Calculated properties

monoclinic Pt<sub>3</sub>Ge in C2/m by DFT-r2SCAN => average interband dielectric loss factor ε″ over the 800–2500 nm band 36
C₄MnY₂ in P1̄ by DFT-r2SCAN => elastic tensor component C<sub>45</sub> -2.6 GPa, elastic tensor component C<sub>46</sub> 5.5 GPa, elastic tensor component C<sub>56</sub> -8.3 GPa
LaRh3Si2 in P6/mmm by DFT-r2SCAN => absorption cross section per unit volume of a small sphere in water from 400 to 700 nm 20 μm²/μm³, absorption cross section per unit volume of a small sphere in water from 700 to 1350 nm 4.4 μm²/μm³
orthorhombic CoTa<sub>3</sub>B<sub>7</sub> in Cmcm by DFT-r2SCAN => E<sub>form</sub> -0.60 eV per atom
monoclinic C<sub>9</sub>H<sub>18</sub>ClNO<sub>2</sub> in P2<sub>1</sub> by r2SCAN+rVV10 => N 2p electron count per atom (filled states) 4.0, centre of gravity of the occupied N 2p states with respect to the top of the valence band -6.94 eV, Cl 3p electron count per atom (filled states) 5.7, centre of gravity of the occupied Cl 3p states with respect to the top of the valence band -0.26 eV
rhombohedral Al<sub>2</sub>Sr<sub>2</sub>Br in R-3m by r2SCAN+rVV10 => absorption cross section per unit volume of a small sphere in water from 400 to 700 nm 20 μm²/μm³, absorption cross section per unit volume of a small sphere in water from 700 to 1350 nm 3.8 μm²/μm³
orthorhombic AuRhCa in Imma by DFT-r2SCAN (remark: metallic, and in good metals electrons carry most of the heat) => bulk-to-shear modulus ratio 2.52, longitudinal sound velocity 4.25 km/s, transverse speed of sound 2.16 km/s, mean sound velocity v<sub>m</sub> 2.43 km/s, Debye temperature 270 K, κ<sub>L</sub>,min 0.67 W/(m·K)
Zr2Pd4In3 in P-3m1 by DFT-r2SCAN => plasma frequency ω<sub>p</sub> 3.22 eV, r.m.s. Fermi speed 3.94 ×10⁵ m/s, bulk resistivity × electron mean free path 20.5 ×10⁻¹⁶ Ω m², min. plasma freq. 2.88 eV, largest principal value of ω<sub>p</sub> 3.38 eV, ρλ product along the best axis 19.0 ×10⁻¹⁶ Ω m²
Li2CoO3 in C2/m by DFT-HSE06 => max abs(m) in Co atomic spheres 0.94 μB
monoclinic Cr<sub>2</sub>Rb<sub>2</sub>GeSe<sub>6</sub> in C2/m by r2SCAN+rVV10 => mean net atomic charge of Rb from Bader analysis 0.80 e, mean net atomic charge of Cr from Bader analysis 1.28 e, mean net atomic charge of Ge from Bader analysis 1.08 e, mean net atomic charge of Se from Bader analysis -0.87 e
tetragonal PdRhCa<sub>2</sub>N in P4/mmm by DFT-r2SCAN (remark: metallic, and in good metals electrons carry most of the heat) => bulk-to-shear modulus ratio 2.48, longitudinal sound velocity 4.96 km/s, transverse speed of sound 2.54 km/s, mean sound velocity v<sub>m</sub> 2.84 km/s, Debye temperature 320 K, κ<sub>L</sub>,min 0.80 W/(m·K)
orthorhombic TaScB<sub>3</sub> in Cmcm by DFT-r2SCAN => magnitude of e²qQ/h at the Ta site 1131 MHz, highest NQR transition frequency for Ta 242 MHz
trigonal NiCdHgF<sub>6</sub> in P-31c by r2SCAN+U => Hg 5d electron count per atom (filled states) 9.9, centre of gravity of the occupied Hg 5d states with respect to the top of the valence band -3.85 eV, Cd 4d electron count per atom (filled states) 10, centre of gravity of the occupied Cd 4d states with respect to the top of the valence band -5.49 eV, Ni 3d electron count per atom (filled states) 8.1, centre of gravity of the occupied Ni 3d states with respect to the top of the valence band -1.44 eV
orthorhombic MgAg<sub>2</sub>GeS<sub>4</sub> in Pmn2<sub>1</sub> by r2SCAN shifted to the HSE06 gap => calculated absorption edge offset above E<sub>g</sub> 0.21 eV, direct absorption onset at α = 10 μm⁻¹ 3.46 eV, α at 589 nm (direct transitions only) 0.00 per μm, theoretical maximum power conversion efficiency of a 0.5 μm thick solar cell from direct absorption 14.0 %
hexagonal Ir<sub>6</sub>YGe<sub>3</sub>Si in P-6m2 by DFT-r2SCAN => reflectivity (450 nm) 45 %, reflectivity (550 nm) 47 %, reflectivity (633 nm) 50 %, reflectivity (650 nm) 50 %
hexagonal Ni<sub>5</sub>P<sub>2</sub> in P6<sub>3</sub>cm by DFT-r2SCAN => Ni 3d electron count per atom (filled states) 8.9, centroid of the occupied Ni 3d PDOS (E<sub>F</sub> = 0) -2.31 eV, P 3p electron count per atom (filled states) 3.8, centroid of the occupied P 3p PDOS (E<sub>F</sub> = 0) -6.02 eV